DFT results

Calculations on EuGe2-type BaSi2 with DFT-r2SCAN yield a mass density of 4.20 g/cm3, a signed distance to the hull of all other phases (positive above) of 31 meV/atom, a cohesive energy (E_coh) of 4.22 eV atom⁻¹ and a density of states at the Fermi level of 0.28 per eV per atom. When BaSi2 (P-3m1) is measured, the density is 4.26 g/cm³ (high-pressure form, EuGe2 type).

With DFT-r2SCAN, we obtain for Nd8O9Se3 (P2_1/m) a mass density of 6.59 g/cm3 and a signed distance to the hull of all other phases (positive above) of 43 meV/atom.

Calculations on Cd7Sb2Te4 (C2/c) with r2SCAN+rVV10 yield a mass density of 6.00 g/cm3 and a cohesive energy (E_coh) of 2.25 eV atom⁻¹.

Calculations on Ca5Mg4N6 (C2/m) with DFT-r2SCAN yield a mass density of 2.97 g/cm3, a signed distance to the hull of all other phases (positive above) of 36 meV/atom and a cohesive energy (E_coh) of 4.00 eV atom⁻¹.

Calculations on RbMo2O6 (Cmmm) with DFT-r2SCAN yield a mass density of 4.74 g/cm3, a signed distance to the hull of all other phases (positive above) of 32 meV/atom, a cohesive energy (E_coh) of 5.39 eV atom⁻¹ and a density of states at the Fermi level of 0.14 per eV per atom.

Calculations on CaTa2O6 (Amm2) with DFT-r2SCAN yield a mass density of 6.85 g/cm3 and a cohesive energy (E_coh) of 7.13 eV atom⁻¹.

With r2SCAN+rVV10, we obtain for KYThTiO6 (P4/nmm) a mass density of 6.03 g/cm3, a signed distance to the hull of all other phases (positive above) of 14 meV/atom and a cohesive energy (E_coh) of 6.96 eV atom⁻¹.

Calculations on LaHfF7 (P21/c) with DFT-r2SCAN yield a mass density of 4.91 g/cm3, a signed distance to the hull of all other phases (positive above) of 23 meV/atom and a cohesive energy (E_coh) of 6.07 eV atom⁻¹.

With DFT-r2SCAN, we obtain for La2Zn17 (R-3m) a mass density of 7.46 g/cm3, a signed distance to the hull of all other phases (positive above) of -2 meV/atom, a cohesive energy (E_coh) of 2.03 eV atom⁻¹ and a density of states at the Fermi level of 0.21 per eV per atom.

With DFT-r2SCAN, we obtain for CaTiAl4 (P4/nmm) a mass density of 2.59 g/cm3, a signed distance to the hull of all other phases (positive above) of 179 meV/atom, a cohesive energy (E_coh) of 3.76 eV atom⁻¹ and a density of states at the Fermi level of 0.74 per eV per atom.

With DFT-r2SCAN, we obtain for Mg2Cu (Fddd) a mass density of 3.50 g/cm3, a signed distance to the hull of all other phases (positive above) of -32 meV/atom, a cohesive energy (E_coh) of 2.53 eV atom⁻¹ and a density of states at the Fermi level of 0.28 per eV per atom.

With DFT-r2SCAN, we obtain for SmMgSn (I4/mmm) a mass density of 6.11 g/cm3, a signed distance to the hull of all other phases (positive above) of -61 meV/atom and a density of states at the Fermi level of 0.37 per eV per atom.

With DFT-r2SCAN, we obtain for stannite-type Ag2ZnSnS4 a mass density of 4.78 g/cm3, a signed distance to the hull of all other phases (positive above) of 20 meV/atom and a cohesive energy (E_coh) of 3.27 eV atom⁻¹. In experiments on Ag2ZnSnS4 (pirquitasite, I-4), the density is 4.822 g/cm³ (X-ray density, natural mineral).

Calculations on C49O (R3m) with DFT-HSE06 yield a mass density of 3.57 g/cm3 and a signed distance to the hull of all other phases (positive above) of 224 meV/atom.

Calculations on half-Heusler NbIrSn (non-spin-polarized) with DFT-r2SCAN yield a mass density of 11.24 g/cm3 and a cohesive energy (E_coh) of 6.26 eV atom⁻¹.

Calculations on TiMo2P (I-42m) with DFT-r2SCAN yield a mass density of 7.65 g/cm3, a signed distance to the hull of all other phases (positive above) of 156 meV/atom, a cohesive energy (E_coh) of 5.42 eV atom⁻¹ and a density of states at the Fermi level of 0.77 per eV per atom.

Calculations on HgZr4N3 (R3m) with DFT-r2SCAN yield a mass density of 8.63 g/cm3, a signed distance to the hull of all other phases (positive above) of 31 meV/atom, a cohesive energy (E_coh) of 6.22 eV atom⁻¹ and a density of states at the Fermi level of 0.37 per eV per atom.

With r2SCAN+rVV10, we obtain for PbMgSe2 (R-3m) a mass density of 6.58 g/cm3, a signed distance to the hull of all other phases (positive above) of 49 meV/atom and a cohesive energy (E_coh) of 3.60 eV atom⁻¹.

With DFT-r2SCAN, we obtain for Mo3GaSi5 (P3_221) a mass density of 6.76 g/cm3, a signed distance to the hull of all other phases (positive above) of 20 meV/atom, a cohesive energy (E_coh) of 5.19 eV atom⁻¹ and a density of states at the Fermi level of 0.27 per eV per atom.

Calculations on Ta4Pt3Se6S8 (P-3) with DFT-r2SCAN yield a mass density of 7.41 g/cm3, a signed distance to the hull of all other phases (positive above) of 11 meV/atom, a cohesive energy (E_coh) of 5.02 eV atom⁻¹ and a density of states at the Fermi level of 0.39 per eV per atom.

With DFT-r2SCAN, we obtain for IrCuGa2 (P4/mmm) a mass density of 12.10 g/cm3, a signed distance to the hull of all other phases (positive above) of 175 meV/atom, a cohesive energy (E_coh) of 4.37 eV atom⁻¹ and a density of states at the Fermi level of 0.36 per eV per atom.

With r2SCAN+rVV10, we obtain for MnSnSb2 (I-42d) a mass density of 5.32 g/cm3, a signed distance to the hull of all other phases (positive above) of 122 meV/atom and a cohesive energy (E_coh) of 3.14 eV atom⁻¹.

Calculations on TiMo2In2C2 (P6_3/mmc) with DFT-r2SCAN yield a mass density of 8.10 g/cm3, a signed distance to the hull of all other phases (positive above) of 26 meV/atom, a cohesive energy (E_coh) of 5.50 eV atom⁻¹ and a density of states at the Fermi level of 0.45 per eV per atom.

Calculations on Pd2Ta5N4 (P63/mmc) (no spin) with DFT-r2SCAN yield a mass density of 14.43 g/cm3, a cohesive energy (E_coh) of 7.04 eV atom⁻¹ and a density of states at the Fermi level of 0.353 per eV per atom.

With DFT-HSE06, we obtain for In8Ga7Al16IrO48 (P2) a mass density of 5.02 g/cm3.

With DFT-r2SCAN, we obtain for Li2HgSnTe4 (I-4) a mass density of 5.24 g/cm3, a signed distance to the hull of all other phases (positive above) of -12 meV/atom and a cohesive energy (E_coh) of 2.58 eV atom⁻¹.

With DFT-r2SCAN, we obtain for Sr6Sn2O (P2_1/c) a mass density of 4.38 g/cm3, a signed distance to the hull of all other phases (positive above) of 68 meV/atom and a cohesive energy (E_coh) of 3.35 eV atom⁻¹.

With DFT-r2SCAN, we obtain for Nb7Pd4Pt12Au4 (C2/m) a mass density of 16.26 g/cm3, a signed distance to the hull of all other phases (positive above) of 16 meV/atom and a density of states at the Fermi level of 0.41 per eV per atom.

With DFT-r2SCAN, we obtain for IrSn3 (Cmce) a mass density of 10.38 g/cm3, a signed distance to the hull of all other phases (positive above) of 54 meV/atom, a cohesive energy (E_coh) of 4.40 eV atom⁻¹ and a density of states at the Fermi level of 0.29 per eV per atom.

Calculations on In24GeBi22Te (P-4m2) with r2SCAN+rVV10 yield a mass density of 7.00 g/cm3, a signed distance to the hull of all other phases (positive above) of 4 meV/atom, a cohesive energy (E_coh) of 2.68 eV atom⁻¹ and a density of states at the Fermi level of 0.02 per eV per atom.

Calculations on Ga7Te10 (R32) with r2SCAN+rVV10 yield a mass density of 5.48 g/cm3, a signed distance to the hull of all other phases (positive above) of -2 meV/atom and a cohesive energy (E_coh) of 3.11 eV atom⁻¹.

With DFT-r2SCAN, we obtain for RhIrPt (Cmcm) a mass density of 18.84 g/cm3, a signed distance to the hull of all other phases (positive above) of 42 meV/atom, a cohesive energy (E_coh) of 6.07 eV atom⁻¹ and a density of states at the Fermi level of 1.36 per eV per atom.